Within transition-state theory on optB88-vdW//r²SCAN+rVV10, the reaction O-H* + SiMe3(NMe2) → O-SiMe3* + HNMe2 (SiMe3(NMe2) = (dimethylamino)trimethylsilane) on amorphous Al2O3 with 7.2 OH per 100 Å² of surface (lateral cell area 1.11 nm², under 10 Pa of gas) (remark: r2SCAN+rVV10 missed its lab check on sticking probabilities; a higher saddle may lie on the way; one patch of a glass that a learned potential made; the saddle may be that of another motion; the slab has a lower form) is found to have an Arrhenius Ea of the reaction from the adsorbed state at 250 °C of 0.77 eV, a log10 k_fwd (k_fwd in s⁻¹, adsorbed reactant) at 250 °C of 5.7 and a log10 of the reactive sticking coefficient at 250 °C of -3.8.
Within ωB97X-D3(BJ), gaseous ZrF2(OH)⁻ (singlet, anion of: difluoro(hydroxo)zirconium) is found to have a central atom–ligand distance d(Zr–F) of 1.959 Å, a Zr–O separation of 1.990 Å, a F–Zr–F angle of 120 deg, a smallest fluorine–zirconium–oxygen angle of 119 deg and a largest ∠F–Zr–O of 120 deg.
Within RPBE//r²SCAN+rVV10, the reaction Ge2H6(g) → GeH3* + GeH3* (dissociative adsorption) at two bonded surface atoms (bare Ge and bare Ge) on H-covered Si(110) surface, apart from the reacting sites (A = 1.25 nm² per surface cell) (remark: r2SCAN+rVV10 missed its lab check on barriers; other bonds change too; the product isn't quite the equation's) is found to have a reverse barrier height Eb,rev of 0.60 eV.
the aqueous conversion of [Co(C3H4N2)(OH)(H2O)4]⁺ (octahedral, quartet, ligand bound by 1 ring N, protonated at ring N) to [Co(C3H3N2)(H2O)5]⁺ (octahedral, quartet, ligand bound by 1 ring N) (balanced by liquid water; ligand, in any protonation state: pyrazole) was studied in r²SCAN-D4/SMD//B3LYP-D4 with no outer waters (remark: not checked against measurements), where its ΔG° at 25 °C equals 9.8 kJ mol⁻¹.
The reaction Ru(C6H6)(chd·H)* + H2 → RuH(C6H6)* + chd·H2 on amorphous SiO2 with 4.1 OH per nm², carrying the product of O-H* + Ru(C6H6)(chd) → O-Ru(C6H6)(chd·H)* (A = 1.45 nm² per cell) was studied in optB88-vdW//r²SCAN+rVV10 (remark: not checked against measurements; a lower path may exist; one patch of a glass that a learned potential made; the precursor's own reaction is doubtful; the reference surface relaxed to a lower form; the slab has a lower form), where its activation barrier from the adsorbed state equals 1.19 eV and its transition-state level, with the zero of energy at the separated reactants equals 1.08 eV.
the aqueous cleavage of the In-O bond of In(OH)F(H2O)-OIn(OH)2(H2O) (a cluster model of In2O3) by H2O2 (keeping its O-O bond) (3 further explicit waters, etchant at 1 mol/L, a path on which the metal first binds the new group) was studied in PBE0-D3(BJ)/SMD//B3LYP-D4 (remark: this method missed its lab check; the metal has fewer neighbors than in many solids, so may react far more easily than its film; the metal may hold too few waters; ωB97M-V's barriers on metals are below measured ones; forms with a further bridge, which can be much lower, were left out), where its Gibbs free energy of activation ΔG‡ at 25 °C for the greatest climb from the reactants or any previously reached minimum equals 44.4 kJ mol⁻¹ and its per-bond log10 TST rate (rate in s⁻¹) for 1 M etchant at T = 25 °C equals 5.0.
Within HSE06 on r²SCAN geometries, a Zn atom (bonded to 4 O; 2.54 Å from the defect) at an O vacancy (charge 0; the missing O was bonded to 2 In and 3 Zn; nearest metals Zn at 2.0 Å, In at 2.0 Å, Zn at 2.1 Å, In at 2.2 Å and Zn at 2.5 Å) in amorphous In-Zn-O with In:Zn = 1:2 (remark: such values missed their lab check; a learned potential made the glass; it may ionize in a larger cell) is found to have a ⁶⁷Zn quadrupole coupling C_Q (eQV_zz/h) of 14.3 MHz.
the gas-phase dissociative electron attachment e⁻ + InMePh → InPh⁻ + CH3 was studied in B2GP-PLYP-D3(BJ)//ωB97X-D3(BJ) (remark: not checked against measurements), where its 0 K thermochemical limit for the reaction equals 0.58 eV.
Within B2GP-PLYP-D3(BJ)//ωB97X-D3(BJ), the loss of O⁻ from ZrOF on gas-phase electron attachment to leave neutral ZrF (remark: not checked against measurements; a ground state's spin is unsure; spin-contaminated) is found to have a 0 K thermochemical limit for the reaction of 6.47 eV.
An O atom (bonded to H and C, and to Hf of the surface) of intact adsorbed HCOOH on bare m-HfO2(-111) surface (adsorbed at a surface density of 0.76 × 10¹⁴ per cm²) was studied in r²SCAN ΔSCF on r²SCAN+rVV10 geometries (remark: not checked against measurements; at best metastable, as a reacted form is lower), where its change in oxygen 1s binding energy from that of oxygen bonded to hydrogen and carbon in HCOOH vapor equals -2.52 eV, its initial-state part of the O 1s shift (relative to O bonded to H and C in gaseous HCOOH) equals -0.31 eV and its final-state (screening) part of the O 1s shift (relative to O bonded to H and C in gaseous HCOOH) equals -2.21 eV.
A Zn atom (bonded to 4 O; 2.54 Å from the defect) at interstitial H (charge -1; as H on metal; nearest metals Ga at 1.5 Å, Zn at 2.5 Å, In at 2.6 Å, Zn at 2.9 Å and In at 3.3 Å) in amorphous InGaZnO4 generated with a cooling rate of 270 K/ps was studied in HSE06 on r²SCAN geometries (remark: such values missed their lab check; a learned potential made the glass; usually not the lowest form at this charge), where its ⁶⁷Zn quadrupole coupling C_Q (eQV_zz/h) equals 21.1 MHz.
Si–O bond cleavage in Si(OSiH3)(OH)2-OSiH3 (SiO2 cluster model) by HF with H3PO4 in aqueous solution (associative reaction path, 1 M etchant as a preformed complex, 3 added explicit waters) was studied in ωB97M-V/SMD//B3LYP-D4 (remark: this method missed its lab check), where its reactant-complex free energy at 25 °C, referenced to the free reactants equals 30.5 kJ mol⁻¹, its Gibbs free energy of the first transition state (Si-F bond formation and H transfer) relative to the separated reactants at 25 °C equals 60.5 kJ mol⁻¹, its ΔG(INT1, adduct) at 25 °C relative to separated reactants equals 47.6 kJ mol⁻¹, its Gibbs energy ΔG of the 2nd intermediate (addition complex) relative to the infinitely separated reactants at 25 °C equals 42.3 kJ mol⁻¹, its Gibbs energy ΔG of the Si–O bond-breaking transition state TS3 at 25 °C referenced to infinitely separated reactants equals 45.2 kJ mol⁻¹ and its Gibbs free energy of the product complex relative to the separated reactants at 25 °C equals 29.5 kJ mol⁻¹.
Within ωB97M-V/SMD//B3LYP-D4, the aqueous oxidation of the Si-H bond of Si(OH)-H on an edge of a ten-atom cage cut from silicon and capped with H, as on a (100) face (a cluster model of silicon) by peracetic acid (3 more waters included explicitly, 1 mol dm⁻³ etchant, oxidation proceeds stepwise) (remark: this method missed its lab check; the change with temperature is unreliable) is found to have a Gibbs free energy of activation ΔG‡ at 80 °C for the greatest climb from the reactants or any previously reached minimum of 107.3 kJ mol⁻¹ and a per-bond log10 TST rate (rate in s⁻¹) for 1 M etchant at T = 80 °C of -3.0.
Within PW6B95-D3(BJ)//ωB97X-D3(BJ), the exit-channel complex of the protolysis Co(CH2CHCH2)(CO)3(g) + HCOOH(g) → Co(HCOO)(CO)3(g) + CH3CHCH2(g) (spin-zero state) (remark: not checked against measurements) is found to have a H − H(separated reactants) at 298 K of -32.5 kJ mol⁻¹.
wurtzite Al0.75Sc0.25N:Be (6.25% of cation sites) with compensating N vacancies (2.08% of N sites) (cell and ions relaxed to zero stress, one Al33Sc12Be3N47 SQS cell, single ferroelectric domain) was studied in DFT-HSE06 (remark: not checked against measurements), where its piezoelectric tensor element e33 equals 2.11 C/m², its piezoelectric tensor element e31 equals -0.58 C/m², its piezoelectric tensor element e15 equals -0.24 C/m² and its substrate-clamped piezoelectric coefficient (e31,f) equals -1.63 C/m².
The reaction Mg-O + H2O → Mg-OH + H-O of one molecule with one Mg-O bond in a-CaMgSi2O6 (lowest of all such bonds tested) was studied in r²SCAN on r²SCAN+rVV10 geometries (remark: the same calculation in r2SCAN+rVV10 missed its lab check on reaction energies; a learned potential made the glass; the search is unsure in glasses with a metal; the attacked bond doesn't fully break; includes a lasting rearrangement of the glass), where its energy change on reaction, starting from the free gas and the gas-free glass (negative when favoured) equals -0.96 eV.
initially bare InP(110), after adsorbing 2.0 HBr per nm² (1.47 nm² cell) was studied in rev-vdW-DF2//r²SCAN+rVV10 (remark: r2SCAN+rVV10 missed its lab check on level shifts), where its vacuum-level shift ΔE_vac from the unmodified surface, with the slab-interior potential as reference equals 0.70 eV.
Within RPBE//r²SCAN+rVV10, the reaction Ge2H6(g) → GeH3* + GeH3* (dissociative adsorption; GeH3 goes to the Ga atom and GeH3 to the Si atom) at the two atoms of one dimer (bare Si and bare Ga) on otherwise H-passivated Si(001)-2×1 surface (A = 2.36 nm² per surface cell) (remark: r2SCAN+rVV10 missed its lab check on barriers) is found to have an activation energy from the adsorbed state of 0.57 eV, a ΔE‡ measured from the infinitely separated reactants of 0.78 eV, a reverse barrier height Eb,rev of 1.24 eV and an overall kinetic barrier (largest cumulative energy climb between any state and a later one) of 0.78 eV.
Sn on Ga's site with added H near the interface of amorphous SiO2 on amorphous InGaZnO4 (0.2 Å into the amorphous InGaZnO4 from interface 1) was studied in DFT-r2SCAN (remark: one site in one model; this method missed its lab check), where its O–H bond length in charge state +2 equals 1.007 Å, its ωe of the O-H stretch, charge state +2 equals 2881 cm⁻¹, its anharmonic oxygen-hydrogen stretching wavenumber, charge +2 equals 2414 cm⁻¹, its harmonic O–²H stretching frequency, charge state +2 equals 2097 cm⁻¹ and its anharmonic O-D LVM wavenumber, q = +2 equals 1857 cm⁻¹.
Within BEEF-vdW on rescaled rev-vdW-DF2 geometries, outward diffusion of N at the Si-terminated MnP-type RhSi(011) surface (axes b < a < c, 1.3 N atoms/nm², from its most stable site 2.15 to 4.3 Å deep to that up to 2.15 Å deep) (remark: not checked against measurements; a whole plane shifted sideways, so it may depend on the slab's size) is found to have an overall activation barrier Ea (not ZPE-corrected) of 1.02 eV.
monoclinic (P21/c) ZrO2 with La on 12.5% of the cation sites and compensating vacancies on 3.12% of the O sites, with the dopants clustered on neighbouring sites (stress-free, Zr28La4O62 cell) was studied in DFT-r2SCAN (remark: not checked against measurements; a more distorted form of the stress-free monoclinic phase is lower), where its pseudocubic short-axis length equals 5.222 Å, its intermediate pseudocubic lattice parameter equals 5.256 Å and its longest pseudocubic axis equals 5.412 Å.
An H atom (neighbours Ga at 1.56 Å (which has 4 O); nearest O at 2.45 and 2.48 Å) at an O vacancy holding one H (charge -1; as H on metal; the missing O was bonded to 3 Ga; nearest metals Ga at 1.5 Å, Ga at 1.6 Å, Ga at 2.1 Å, Ga at 2.7 Å and Ga at 3.4 Å) in amorphous InGaZnO_x (In/Ga/Zn molar ratio 1/4/1) was studied in DFT-r2SCAN (remark: such values missed their lab check, which had only other elements; a learned potential made the glass; metals trap two of the electrons, and in HSE06 such forms are almost never as stable as charge +1), where its electric quadrupole coupling constant C_Q of the ²H nucleus equals 0.073 MHz and its quadrupolar asymmetry equals 0.11.
Sb in place of one Pt atom 1.0 Å below the Si-terminated PtSi(011) surface (axes b < a < c, Sb relaxes off the site) was studied in BEEF-vdW on rescaled rev-vdW-DF2 geometries (remark: the same calculation in rev-vdW-DF2 missed its lab check on pure metals; reference state: metastable, as a structure with a displaced host atom lies lower), where its impurity segregation energy, E(this site) − E(same site type 4.0 Å deep) equals -2.80 eV.
RuCp2 adsorbed on β-Si3N4(0001) with 6.0 F and 6.0 NH per nm² (coverage 0.67 per nm², intact) was studied in ωB97M-V//r²SCAN+rVV10 (remark: not checked against measurements), where its adsorption energy E_ads (negative = exothermic) equals -0.60 eV.
an O vacancy in amorphous Ga-Zn oxide (Ga:Zn = 1:5) (150-atom sample no. 5) was studied in r²SCAN + transition-state theory (remark: a learned potential made the glass; not checked against measurements), where its log10 of the defect diffusion coefficient in cm²/s for charge state +2 at 100 °C equals -20.6, its log10 of the defect diffusion coefficient in cm²/s for charge state +2 at 200 °C equals -16.6, its log10 of the defect diffusion coefficient in cm²/s for charge state +2 at 300 °C equals -13.9 and its log10 of the defect diffusion coefficient in cm²/s for charge state +2 at 400 °C equals -12.1.
Within RPBE//rev-vdW-DF2, the dissociation of adsorbed HCl into adsorbed Cl and H on Ir(111) with 5.8 preadsorbed O atoms per nm² (in-plane cell area 1.03 nm²) (remark: an adsorbed state may be short-lived) is found to have an energy barrier for the surface reaction from the adsorbed initial state of 0.20 eV.
C2H2 on the (10-11) surface of ruthenium was studied in detailed balance with unit sticking on rev-vdW-DF2 (remark: this method missed its lab check on binding energies), where its log₁₀ of the desorption rate coefficient in s⁻¹ at 200 °C equals -19.1, its log₁₀ of the desorption rate coefficient in s⁻¹ at 300 °C equals -12.9 and its log₁₀ of the desorption rate coefficient in s⁻¹ at 400 °C equals -8.5.
The etch step *Mg + *OH + HCl(g) → *Mg-Cl + H2O(g) (HCl turning OH into H2O) on hydroxylated MgO(111), with 13.1 bridging OH per nm² (simulation cell of 0.91 nm²) was studied in rev-vdW-DF2//r²SCAN+rVV10 (remark: not checked against measurements; a barrierless path may exist; a higher saddle may lie on the way; the saddle covers only a later part of the step; the saddle may be that of another motion), where its activation energy relative to the start of the reaction path equals 0.78 eV, its transition-state energy minus the sum of the isolated reactant energies equals -0.26 eV and its overall Ea (max. rise from any state to a later one, incl. desorption) equals 0.78 eV.
anatase TiO2 with 1 Y for Ti and 1 V for Ti in 8 formula units (lowest arrangement found, stress-free, space group Cm, the ideal anatase cell's axes a ≤ b) was studied in r²SCAN+rVV10 (remark: this method missed its lab check; functionals give different space groups; the cell is polar, so this may be a frozen ferroelectric's response), where its soft-mode frequency (E ∥ a) equals 37 cm⁻¹, its soft phonon frequency for polarization along b equals 106 cm⁻¹, its soft-mode frequency along the c axis equals 185 cm⁻¹, its soft-mode fraction of the ionic dielectric tensor component ε_ion,aa equals 0.85, its Δε_soft/ε_ion along b equals 0.17 and its Δε_soft/ε_ion along c equals 0.30.
Within rev-vdW-DF2//PBE0-D3(BJ), the gas-phase reaction SiI3CH2CHCH2 → SiI2CHCHCH2 + HI (remark: not checked against measurements) is found to have a molar enthalpy of reaction at 298 K of 252.3 kJ mol⁻¹.
Within r²SCAN+rVV10, a GaS monolayer on a polar CuInP2S6 monolayer (√3×√3/1×1 supercell, twist angle 30°, polar layer strained to match, its polarization pointing toward GaS, which is on its Cu side) (remark: not checked against measurements) is found to have a ΔEC (GaS − polar layer) of 0.330 eV and an E_CBM(GaS) − E_vac(below the polar layer) of -4.328 eV.
Within optB88-vdW//rev-vdW-DF2, Mo(N(CH3)2)4 adsorbed on Mo(110) precovered with 14.3 Si per nm² (in-plane cell area 1.75 nm²) (remark: the same calculation in rev-vdW-DF2 missed its lab check on clean surfaces; includes a transfer of charge that depends on the cell, and is probably overstated; an adsorbed state may be short-lived; it binds differently on the clean surface) is found to have a change in adsorption energy relative to the clean surface (positive = weaker binding) of 2.48 eV.